DFT results

| crystal | space group | case | functional | remark | result |
|---|---|---|---|---|---|
| one Au atom on free-standing pristine hexagonal bilayer SiO2 | - | where it lands, in a periodic sheet of 84 atoms | r2SCAN+rVV10 | - | E_HOMO vs. vacuum level on the side with the atom -5.92 eV; LUMO level, with the atom-side vacuum level as zero -4.70 eV |
| second transition state of Ti-O bond breaking during aqueous etching of TiO₂ with HCl (modeled by the Ti(OH)₂F-OTi(OH)₃ cluster) | - | 3 further explicit waters, etchant at 1 mol/L, its parts already together, a path on which the metal first binds the new group; at this point: H transfer | B3LYP-D4/C-PCM | - | Ti–O distance to the leaving group 2.014 Å; imaginary frequency (absolute value) 688 cm⁻¹ |
| gaseous GaH2Cl | - | name: chlorodihydridogallium | binary-encounter-Bethe (BEB) theory on Hartree-Fock orbitals with an ωB97M-V threshold | not checked against measurements | total cross section for ionization by electron impact at 100 eV 6.68 Å²; total cross section for ionization by electron impact at 200 eV 5.30 Å²; total cross section for ionization by electron impact at 500 eV 3.23 Å²; total cross section for ionization by electron impact at 1000 eV 2.03 Å² |
| surface reaction Ti(cyclo[CCHCHCHCHCH])(C₆H₆)(ads) → Ti(C₆H₆)(ads) + cyclo[CCHCHCHCHCH](ads) on Al₃Ti(110) (Al termination) | - | - | harmonic transition-state theory on r2SCAN+rVV10//rev-vdW-DF2 | the same calculation in rev-vdW-DF2 missed its lab check on barriers | log10 kf(200 °C) in s⁻¹ 11.7; log10 kf(300 °C) in s⁻¹ 11.9; log10 kf(400 °C) in s⁻¹ 12.0; common logarithm of the rate constant of the back reaction in s⁻¹ per site, at 300 °C and unit coverages 7.9 |
| reaction Al(acac)(CH3)* → Al(CH3)* + acac* on Ni(111) | - | acac: acetylacetonate | rev-vdW-DF2 | this method puts whole depositions too far uphill | ΔrE for separately adsorbed species 0.92 eV |
| hydroxylated α-Al₂O₃(0001) surface with 15.3 bridging OH groups per nm² | - | C atom (in C9H24HfN3; bonded to 3 H and C; one of 3 alike) of the adsorbed product of the step O-H* + Hf(NEtMe)4 → O-Hf(NEtMe)3* + HNEtMe, surface coverage 0.73 nm⁻² | HSE06 ΔSCF on r2SCAN+rVV10 geometries | its lab check passed, but had no case like this; the product may have lower forms | C 1s XPS peak position on a binding-energy scale zeroed at the adsorbate-free surface's vacuum level and calibrated with one measured line 288.68 eV |
| Al(111)-supported Pt6 cluster | - | lowest-energy flat-lying configuration | r2SCAN+rVV10 | - | shortest Pt-Pt internuclear distance in the cluster 2.75 Å; shortest interatomic distance to Al in the surface 2.38 Å; μ_spin(cluster), Hirshfeld 0.0 μB; adhesion energy relative to the free cluster frozen in its supported geometry (positive = bound) 22.46 eV |
| low-density non-crystalline InGaZnO₄ (mass density 5.53 g/cm³) | - | O atom (bonded to 1 In, 1 Ga and 1 Zn; 3.25 Å from the defect) at an O vacancy (charge 0; the missing O was bonded to 1 Ga and 2 Zn; nearest metals Zn at 1.7 Å, Ga at 1.9 Å, Zn at 2.5 Å, Zn at 3.3 Å and Ga at 3.8 Å) | LAK on r2SCAN geometries | such values missed their lab check; a learned potential made the glass; it may ionize in a larger cell | ¹⁷O quadrupole coupling C_Q (eQV_zz/h) 3.55 MHz |
| the gas-phase reaction W(OiPr)5 → WH(OiPr)4 + Me2CO | - | - | transition-state theory on ωB97M(2)//PBE0-D3(BJ) | not checked against measurements; the saddle lies below the separated products | common logarithm of the unimolecular rate coefficient in the high-pressure limit (s⁻¹), 200 °C -4.7; common logarithm of the unimolecular rate coefficient in the high-pressure limit (s⁻¹), 300 °C -1.6; common logarithm of the unimolecular rate coefficient in the high-pressure limit (s⁻¹), 400 °C 0.7 |
| formation of Mo(NH₃)* and O* from MoO(NH₃)* on the Mo/N-terminated β-Mo₂N(001) slab | - | - | harmonic transition-state theory on RPBE//rev-vdW-DF2 | - | log10 kf(200 °C) in s⁻¹ 1.9; log10 kf(300 °C) in s⁻¹ 3.9; log10 kf(400 °C) in s⁻¹ 5.4; common logarithm of the rate constant of the back reaction in s⁻¹ per site, at 300 °C and unit coverages 10.8 |
| dissociative ionization of gas-phase BH(OH) by electron impact to give B(OH)⁺ + H + 2e⁻ | - | - | PBE0-D3(BJ)//ωB97X-D3(BJ) | not checked against measurements | thermochemical threshold at 0 K 11.99 eV |
| wurtzite AlN with Sc on 41.7% of the cation sites | - | (0001) film at 0% biaxial strain, one quasi-random Al28Sc20N48 cell, uniform polarization reversal through the layered hexagonal structure | r2SCAN+rVV10 | this method missed its lab check; real films switch at far lower fields | intrinsic coercive field from max. dE/dP along the path, forward switching 17.6 MV/cm; intrinsic coercive field from max. dE/dP along the path, backward switching 17.8 MV/cm |
| aqueous conversion of [Hf(C6H4O2)(OH)4]²⁻ (octahedral, singlet, ligand bound by 2 phenolic O) to [Hf(C6H5O2)(OH)5]²⁻ (octahedral, singlet, ligand bound by 1 phenolic O, protonated at phenolic O) | - | balanced by liquid water; ligand, in any protonation state: catecholate | LC-ωPBE-D3(BJ)/SMD//B3LYP-D4 with no outer waters | not checked against measurements | ΔG° at 25 °C 28.0 kJ/mol |
| the reaction SiF* → F* + Si* on Ni-terminated δ-Ni2Si(100) (axes b < a < c) | - | - | harmonic transition-state theory on RPBE//rev-vdW-DF2 | - | log10 kf(200 °C) in s⁻¹ -1.7; log10 kf(300 °C) in s⁻¹ 0.8; log10 kf(400 °C) in s⁻¹ 2.5 |
| clean Cu(100) | - | ordered monolayer of the carboxylic acid C5H10O2 (R-COOH → RCOO* + ½ H2, R = butyl), molecular coverage 3.94 nm⁻², 1 per periodic cell | rev-vdW-DF2 | this kind of calculation missed its lab check | height of the monolayer's topmost atom above that of the uncoated surface, excluding hydrogen atoms 5.4 Å |
| hydroxylated anatase TiO₂(001) (4.7 terminal OH per nm²) with adsorbed HI | - | adsorbed as the whole molecule, 0.78 per square nanometre | r2SCAN+rVV10 | the real surface's reconstruction is left out; at best metastable, as a reacted form is lower in r2SCAN+rVV10 | deformation energy of the surface 0.03 eV; adsorbate deformation energy 0.01 eV; interaction energy of the strained adsorbate and surface in the distortion/interaction analysis -0.40 eV; nonlocal dispersion contribution to the adsorption energy -0.13 eV; ΔE_ZPE on adsorption 0.04 eV; highest harmonic vibrational frequency of the adsorbate 1987 cm⁻¹ |
| one He atom on free-standing pristine monolayer 1T-HfS2 | - | at the saddle point for passage through the sheet | r2SCAN+rVV10 | bonds of the sheet break open | perpendicular distance to the sheet mid-plane 0.27 Å; Bader charge on He -0.09 e; shortest guest–sheet He–Hf distance 2.00 Å; pore expansion (mean in-plane displacement of the nearest atoms away from the guest) 0.33 Å; maximum atomic displacement in the sheet 0.74 Å; energy penalty for distortion of the host sheet 1.29 eV |
| hydroxylated (0001) surface of wurtzite ZnO with 5.6 bridging OH groups per nm² | - | O atom (in C2H5O3Zn; bonded to O and C) of the adsorbed product of the step O-ZnEt* + O3 → O-Zn(CH2CH2-OOOH)* (earlier: ZnEt2 binds at O-H and loses Et as C2H6), surface coverage 0.92 nm⁻² | r2SCAN on r2SCAN+rVV10 geometries | the slab has an unscreened polarization field; the product may have lower forms | Q_Bader of O (ground state) -0.55 e |
| gas-phase dissociative ionization e⁻ + SnMeF → SnF⁺ + CH3 + 2 e⁻ | - | - | B2GP-PLYP-D3(BJ)//ωB97X-D3(BJ) | not checked against measurements | thermochemical threshold at 0 K 9.58 eV |
| Ruddlesden-Popper Sr4Ti3O10 | - | (001) film at +1% biaxial strain, space group Fmm2, the ideal Ruddlesden-Popper cell's axes a ≤ b | r2SCAN+rVV10 | not checked against measurements; functionals disagree on whether it's polar | mean Ti polar displacement ⟨ua⟩ 0.039 Å; mean polar displacement Δ_Ti along b 0.039 Å; site-averaged Ti polar displacement δc 0.000 Å |
| aqueous cleavage of the Ge-H bond of GeH(GeH3)2-H (a cluster model of germanium) by HO2⁻ (keeping its O-O bond) | - | 1 M etchant, +3 explicit H2O, direct reaction, no adduct formed | ωB97M-V/SMD//B3LYP-D4 | this method missed its lab check; ωB97M-V's barriers for Ge and SiGe are far above those from measured etch rates | activation free energy at 25 °C (largest rise from the reactants or any earlier minimum) 132.5 kJ/mol; log10 of the Eyring rate constant per bond (s⁻¹) at 25 °C and 1 M etchant -10.4; common logarithm of the per-bond second-order rate constant k2 in L mol⁻¹ s⁻¹ (Eyring theory, 25 °C, infinite dilution) -10.4 |
| wurtzite CoO(0001) with 5.7 bridging OH per nm² (a model of cobalt's native oxide), carrying the product of MoCl5 → MoCl4* + Cl* | - | reaction MoCl4* + H2 → MoHCl3* + HCl, 1.40 nm² cell, gas at 10 Pa | transition-state theory on optB88-vdW//r2SCAN+rVV10 | not checked against measurements; a lower path may exist; a spin crossing wasn't calculated; other bonds change too; the precursor's own reaction is doubtful; this method nearly closes the oxide's gap | log10(k_rev/s⁻¹) at 250 °C 9.0 |
| hydroxylated m-HfO₂(-111), OH_t = 2.3 nm⁻² and OH_br = 2.3 nm⁻² (t = terminal, br = bridging) | - | reaction O-H* + SiH2(NEt2)2 → O-SiH2(NEt2)* + HNEt2 (first ligand exchange), periodic surface cell, 1.31 nm² | ωB97M-V//r2SCAN+rVV10 | not checked against measurements; the by-product is still bonded; the reference surface relaxed to a lower form | E(adsorbed products) − E(separated reactants), before desorption -1.28 eV; desorption energy of the gas-phase product 1.05 eV |
| the aqueous reaction HCl + In(OH)2(OGa(OH)2(H2O))(H2O) → GaCl(OH)2(H2O) + In(OH)3(H2O) | - | undissociated molecules at 1 mol/L in pure water, no explicit solvent | LC-ωPBE-D3(BJ)/SMD//B3LYP-D4 | checked against only a few measurements | ΔG_rxn at 25 °C -29.2 kJ/mol |
| loss of one H atom from adsorbed CH₃C(CH₃)NCCHN to the Co/Si-terminated CoSi(100) surface, leaving CH₃C(CH₂)NCCHN* and H* | - | - | harmonic transition-state theory on r2SCAN+rVV10//rev-vdW-DF2 | the same calculation in rev-vdW-DF2 missed its lab check on barriers; the slab's lower magnetic state isn't used | log10 kf(200 °C) in s⁻¹ 7.3; log10 kf(300 °C) in s⁻¹ 8.3; log10 kf(400 °C) in s⁻¹ 8.9; common logarithm of the rate constant of the back reaction in s⁻¹ per site, at 300 °C and unit coverages 9.0 |
| strontium- and silicon-codoped wurtzite GaN, with 4.17% and 4.17% of cation sites occupied, respectively | - | zero stress, one Ga₄₄Sr₂Si₂N₄₈ special quasirandom structure (SQS) | LDA | the same calculation in HSE06 missed its lab check | calculated bandgap energy (counting any defect levels) 1.76 eV |
| [CeF₃(OH)]− in water | - | tetrahedral, doublet | B3LYP-D4/C-PCM with no outer waters | - | maximum harmonic frequency ω_max 3813 cm⁻¹ |
| isolated neutral Ca–Zr atom pair | - | pair energy minus the sum of the isolated-atom energies, lowest state found | scalar-relativistic MP2 | not checked against measurements; less sure, as one determinant describes the pair poorly | two-body interaction energy at 2.2 Å separation 1.393 eV; two-body interaction energy at 2.4 Å separation 0.859 eV |
| amorphous Si3N4 with 4.3 NH2 and 4.3 NH per nm² | - | reaction NH2* + Hhfac → hfac* + NH3 (Hhfac = hexafluoroacetylacetone (enol)), 1.16 nm² cell, gas at 10 Pa | transition-state theory on rev-vdW-DF2//r2SCAN+rVV10 | this method missed its lab check on sticking probabilities; a lower path may exist; its edge-sharing tetrahedra may be unusually reactive; one patch of a glass that a learned potential made; the slab has a lower form | Arrhenius activation energy of the reaction from the adsorbed state at 250 °C 0.77 eV; log10 of the first-order rate constant for reaction of the adsorbed species, in s⁻¹, at 250 °C 5.4; log10(k_rev/s⁻¹) at 250 °C 4.8; log10 of the fraction of impinging molecules that react at 250 °C -6.8 |
| bare (10-10)-oriented GaN substrate | - | etch step *NH2 + *NH → *N + NH3(g) (NH3 forming from NH2 and a neighbouring NH; once the site has reacted with 3 HF), supercell cross-section 0.99 nm² | rev-vdW-DF2//r2SCAN+rVV10 | not checked against measurements; the initial surface may have a lower form | reaction energy E_rxn with the separated products as the final state 4.04 eV; reaction energy (to the adsorbed products, before desorption) 2.31 eV |
| BaZn₂Si₂ | No. 139 | r2SCAN-optimized geometry | HSE06 + Boltzmann transport with a constant relaxation time | the same calculation in r2SCAN missed its lab check on Hall coefficients for a constant mean free path; a component's sign depends on the scattering that is assumed | low-field Hall coefficient R0 for H ∥ a at T = 295 K 6.09 ×10⁻¹⁰ m³/C; ordinary weak-field Hall coefficient at 295 K with the field along the c axis (negative for electron-like carriers) -1.15 ×10⁻¹⁰ m³/C; ordinary Hall coefficient R0 in the weak-field limit at 295 K, averaged over directions (negative for electron-like carriers) 3.68 ×10⁻¹⁰ m³/C |
| the gas-phase dissociative ionization e⁻ + dmbd → CH3C(CH2)CCH2 + CH3⁺ + 2 e⁻ | - | parent molecule: 2,3-dimethyl-1,3-butadiene | B2GP-PLYP-D3(BJ)//ωB97X-D3(BJ) | this method's mean absolute error is over its lab check's limit | thermochemical threshold at 0 K 13.58 eV |